Computed values

HfO2 (Pca21), Mg on Hf's site, net spin 0 μB at charge 0 and 1 μB at charge -1
functional: DFT-r2SCAN
remark: one charge is never the lowest (negative U); such values missed their lab check
Franck–Condon relaxation energy in charge state -1 after a vertical transition from charge state 0: 4.04 eV

cubic diamond (C), Ti_C, total magnetization (μB): 0 for q = 0, 1 for q = -1
functional: DFT-r2SCAN
remark: such values missed their lab check
Franck–Condon relaxation energy in charge state 0 after a vertical transition from charge state -1: 0.10 eV
Huang–Rhys factor S for relaxation in charge state 0 from the geometry of charge state -1: 2.8
effective phonon frequency ħΩ for charge state 0 in the 0/-1 configuration coordinate diagram: 36 meV
Franck–Condon relaxation energy in charge state -1 after a vertical transition from charge state 0: 0.67 eV
Huang–Rhys factor S for relaxation in charge state -1 from the geometry of charge state 0: 21
effective phonon frequency ħΩ for charge state -1 in the 0/-1 configuration coordinate diagram: 31 meV

alpha-Al2O3, Mn_Al, total magnetization (μB): 4 for q = 0, 5 for q = -1
functional: HISS
remark: such values missed their lab check
Franck–Condon relaxation energy in charge state 0 after a vertical transition from charge state -1: 1.73 eV
Huang–Rhys factor S for relaxation in charge state 0 from the geometry of charge state -1: 27
effective phonon frequency ħΩ for charge state 0 in the 0/-1 configuration coordinate diagram: 56 meV
Franck–Condon relaxation energy in charge state -1 after a vertical transition from charge state 0: 1.84 eV
Huang–Rhys factor S for relaxation in charge state -1 from the geometry of charge state 0: 32
effective phonon frequency ħΩ for charge state -1 in the 0/-1 configuration coordinate diagram: 52 meV

alpha-quartz SiO2, V_Si-H_i associate, N↑ − N↓ equivalent to 1 μB at q = 0 and 0 μB at q = -1, higher-lying local minimum at q = -1
functional: DFT-HSE06
remark: such values missed their lab check
Franck–Condon relaxation energy in charge state 0 after a vertical transition from charge state -1: 2.18 eV
Huang–Rhys factor S for relaxation in charge state 0 from the geometry of charge state -1: 54
effective phonon frequency ħΩ for charge state 0 in the 0/-1 configuration coordinate diagram: 36 meV
Franck–Condon relaxation energy in charge state -1 after a vertical transition from charge state 0: 2.21 eV
Huang–Rhys factor S for relaxation in charge state -1 from the geometry of charge state 0: 33
effective phonon frequency ħΩ for charge state -1 in the 0/-1 configuration coordinate diagram: 62 meV

wurtzite GaN (P6_3mc), P_N-H_i associate, N↑ − N↓ equivalent to 1 μB at q = 0 and 0 μB at q = -1, higher-lying local minimum at q = 0
functional: DD-r²SCAN
remark: one charge is never the lowest (negative U); such values missed their lab check
Franck–Condon relaxation energy in charge state 0 after a vertical transition from charge state -1: 0.65 eV
Huang–Rhys factor S for relaxation in charge state 0 from the geometry of charge state -1: 16
effective phonon frequency ħΩ for charge state 0 in the 0/-1 configuration coordinate diagram: 36 meV
Franck–Condon relaxation energy in charge state -1 after a vertical transition from charge state 0: 1.01 eV
Huang–Rhys factor S for relaxation in charge state -1 from the geometry of charge state 0: 20
effective phonon frequency ħΩ for charge state -1 in the 0/-1 configuration coordinate diagram: 47 meV

wurtzite AlN (P63mc), Ta on Al's site, net spin 1 μB at charge +1 and 2 μB at charge 0
functional: DD-r²SCAN
remark: such values missed their lab check
Franck–Condon relaxation energy in charge state +1 after a vertical transition from charge state 0: 0.82 eV
Huang–Rhys factor S for relaxation in charge state +1 from the geometry of charge state 0: 18
effective phonon frequency ħΩ for charge state +1 in the +1/0 configuration coordinate diagram: 39 meV
Franck–Condon relaxation energy in charge state 0 after a vertical transition from charge state +1: 0.80 eV
Huang–Rhys factor S for relaxation in charge state 0 from the geometry of charge state +1: 18
effective phonon frequency ħΩ for charge state 0 in the +1/0 configuration coordinate diagram: 38 meV

monoclinic ZrO2 (P21/c), As on Zr's site, net spin 1 μB at charge -2 and 0 μB at charge -3
functional: DFT-HSE06
remark: one charge is never the lowest (negative U); the same atoms are lower as another defect; such values missed their lab check
Franck–Condon relaxation energy in charge state -2 after a vertical transition from charge state -3: 1.16 eV
Huang–Rhys factor S for relaxation in charge state -2 from the geometry of charge state -3: 36
effective phonon frequency ħΩ for charge state -2 in the -2/-3 configuration coordinate diagram: 27 meV
Franck–Condon relaxation energy in charge state -3 after a vertical transition from charge state -2: 1.06 eV
Huang–Rhys factor S for relaxation in charge state -3 from the geometry of charge state -2: 29
effective phonon frequency ħΩ for charge state -3 in the -2/-3 configuration coordinate diagram: 30 meV

c-In2O3, F_O-V_In associate, 6-coordinate In site, mean In–O bond length 2.19 Å, spin-only moments 1 μB (charge +1) and 0 μB (charge 0)
functional: DD-r²SCAN
remark: one charge is never the lowest (negative U); such values missed their lab check
Franck–Condon relaxation energy in charge state +1 after a vertical transition from charge state 0: 1.50 eV
Huang–Rhys factor S for relaxation in charge state +1 from the geometry of charge state 0: 43
effective phonon frequency ħΩ for charge state +1 in the +1/0 configuration coordinate diagram: 32 meV
Franck–Condon relaxation energy in charge state 0 after a vertical transition from charge state +1: 1.54 eV
Huang–Rhys factor S for relaxation in charge state 0 from the geometry of charge state +1: 46
effective phonon frequency ħΩ for charge state 0 in the +1/0 configuration coordinate diagram: 31 meV

4H-SiC, F_C-V_C associate, C h site and C k site, spin polarization 0 μB at q=+1, 1 μB at q=0, metastable atomic arrangement at q=0
functional: DFT-HSE06
remark: it has rearranged away from the named sites; such values missed their lab check
Franck–Condon relaxation energy in charge state +1 after a vertical transition from charge state 0: 0.49 eV
Huang–Rhys factor S for relaxation in charge state +1 from the geometry of charge state 0: 10
effective phonon frequency ħΩ for charge state +1 in the +1/0 configuration coordinate diagram: 43 meV
Franck–Condon relaxation energy in charge state 0 after a vertical transition from charge state +1: 0.46 eV
Huang–Rhys factor S for relaxation in charge state 0 from the geometry of charge state +1: 9.0
effective phonon frequency ħΩ for charge state 0 in the +1/0 configuration coordinate diagram: 45 meV

diamond cubic Si, Ga_Si-Fe_i associate, total magnetization (μB): 4 for q = +1, 3 for q = 0
functional: DD-r²SCAN
remark: such values missed their lab check
Franck–Condon relaxation energy in charge state +1 after a vertical transition from charge state 0: 0.07 eV
Huang–Rhys factor S for relaxation in charge state +1 from the geometry of charge state 0: 4.1
effective phonon frequency ħΩ for charge state +1 in the +1/0 configuration coordinate diagram: 18 meV
Franck–Condon relaxation energy in charge state 0 after a vertical transition from charge state +1: 0.08 eV
Huang–Rhys factor S for relaxation in charge state 0 from the geometry of charge state +1: 4.4
effective phonon frequency ħΩ for charge state 0 in the +1/0 configuration coordinate diagram: 19 meV